Computed values

1. wurtzite-structure AlN with 8.33% of its cation sites occupied by B, (0001) film, +1% biaxial strain, Al44B4N48 SQS cell, homogeneous polarization switching via the h-BN-like structure: HSE06 on r2SCAN+rVV10 geometries (remark: not checked against measurements) activation barrier for ferroelectric switching 338.1 meV per formula unit
2. gaseous S(OH)(OiPr), name: hydroxo(isopropoxo)sulfur: ωB97M-V without VV10//ωB97X-D3(BJ) permanent dipole moment 1.14 D
3. perovskite-type SrTiO3, (001) film clamped to the lattice of SrMoO3, space group Ima2: DD-PBE0 on r2SCAN+rVV10 geometries (remark: not checked against measurements) theoretical energy gap 3.72 eV
4. a-InGaZnO (In:Ga:Zn = 1:1:2), O atom (bonded to 2 In and 2 Zn; 2.50 Å from the defect) at interstitial H (charge -1; as H on metal; nearest metals Zn at 1.7 Å, In at 1.9 Å, Zn at 2.3 Å, Zn at 2.9 Å and Ga at 3.1 Å): DFT-r2SCAN (remark: such values missed their lab check; a learned potential made the glass; usually not the lowest form at this charge; includes a lasting rearrangement of the glass) NQCC C_Q for ¹⁷O -2.08 MHz, EFG asymmetry parameter η 0.80
5. gaseous TeEt2, name: diethyltellurium: PBE0-D3(BJ)//ωB97X-D3(BJ) (remark: not checked against measurements) vertical ionisation energy (VIE) 7.56 eV, IP_ad 7.52 eV
6. amorphous InGaZnO4, O vacancy holding one H (charge 0; as H on metal; the missing O was bonded to 2 In, 1 Ga and 1 Zn; nearest metals In at 1.9 Å, In at 2.1 Å, Zn at 2.2 Å, Ga at 3.3 Å and Ga at 3.4 Å): DFT-HSE06 (remark: not checked against measurements; a learned potential made the glass; it may ionize in a larger cell) energy relative to the average of the two neighboring charge states (positive if this form is never stable) 0.79 eV
7. amorphous SiO2 after drying, with 1.4 free OH/nm² and exposed, strained Si centers, C atom (bonded to 3 H and C; one of 3 alike) of intact adsorbed NEt3, surface coverage 0.69 nm⁻²: r2SCAN ΔSCF on r2SCAN+rVV10 geometries (remark: its lab check passed, but had no case like this; one small patch, and a learned potential made the glass; the surface is metastable, as it has a lower form) BE(C 1s) relative to E_vac of the surface prior to adsorption (single-line experimental calibration) 290.82 eV
8. wurtzite-structure GaN with 8.33% of its cation sites occupied by La, relaxed lattice parameters and positions (zero stress), one Ga44La4N48 SQS, no configurational averaging: r2SCAN+rVV10 (remark: not checked against measurements) electromechanical coupling coefficient k_t² 2.2 %
9. an O vacancy with added S near the interface of amorphous HfO2 on amorphous In3GaZn2O8, 0.1 Å into the amorphous HfO2 from interface 1: DFT-HSE06 (remark: one site in one model; shallow levels aren't counted; includes a wider rearrangement of the stack) lowest-formation-energy charge state with the Fermi level at the valence band edge of amorphous In3GaZn2O8 4 e, q(E_F = E_CBM), a-In3GaZn2O8 0.00 e
10. clean germanium (001) surface with a 2×1 reconstruction, reaction Si3H8(g) → SiH(SiH3)2* + H* (dissociative adsorption) at neighbouring atoms of two dimers in one row (bare Ge and bare Ge), in-plane supercell area 2.56 nm²: r2SCAN+rVV10 (remark: not checked against measurements) ΔE_ads before reaction (negative if bound) -0.75 eV, ΔE_rxn from the separated reactants to the product -1.75 eV
11. amorphous indium-zinc oxide (2:1 In:Zn), O atom (of a hydroxyl; neighbours Zn at 2.00 Å (which has 4 O), In at 2.18 Å (6 O), In at 2.26 Å (6 O); H at 1.011 Å; 1.01 Å from the defect) at interstitial H (charge +1; as a hydroxyl; nearest metals Zn at 2.3 Å, In at 2.6 Å, In at 2.7 Å, In at 2.8 Å and In at 2.8 Å): DFT-r2SCAN (remark: such values missed their lab check; a learned potential made the glass) NQCC C_Q for ¹⁷O -3.51 MHz, EFG asymmetry parameter η 0.62
12. otherwise unpassivated Si(001)-(2×1), reaction SiH2* → SiH* + H* (decomposition of an adsorbed fragment; the group's H moves to a surface Si atom that is two bonds from its site) bridging the two atoms of one dimer (Ge and Ge), in-plane supercell area 2.36 nm²: r2SCAN+rVV10 (remark: this method missed its lab check on barriers; the path was followed in a higher electronic state) ΔE‡ 1.04 eV, reverse barrier 1.05 eV